First-principles data

Sc3GeSe2 [Immm] by DFT-PBEsol -> volume 19.9 Å³ per atom
Ni2AlGa [P4/mmm, #123] by HSE12 -> volume 11.8 Å³ per atom